[DFT-r2SCAN] Y3Ni2Zn (P4/mmm), neutral H interstitial, 24-atom cell: largest displacement magnitude among host-lattice atoms = 0.190 angstrom
[DFT-r2SCAN] Y2TiPd9 (#123), neutral Y self-interstitial, periodic cell with 24 atoms (remark: doubtful: the cell's symmetry or starting geometry may have kept it from a lower structure): largest displacement magnitude among host-lattice atoms = 2.234 angstrom
[DFT-r2SCAN] PdNi2Sn4 (#166), neutral Sn self-interstitial, periodic cell with 28 atoms: largest displacement magnitude among host-lattice atoms = 2.418 angstrom
[DFT-r2SCAN] Ta3W3Mo (#8), neutral Mo monovacancy, periodic cell with 28 atoms: largest displacement magnitude among host-lattice atoms = 0.083 angstrom